Computed values

When a Ga atom (bonded to 5 O; to 6 O without the defect; 2.13 Å from the defect) at an O vacancy (charge +2; the missing O was bonded to 3 In and 1 Ga; nearest metals Ga at 2.1 Å, In at 2.3 Å, In at 2.4 Å, In at 2.8 Å and Zn at 2.9 Å) in a-In–Ga–Zn–O with cation ratio In:Ga:Zn = 3:2:1 is calculated with HSE06 on r²SCAN geometries (remark: such values missed their lab check; a learned potential made the glass; includes a lasting rearrangement of the glass), the C_Q (e²qQ/h) of ⁷¹Ga is 9.8 MHz.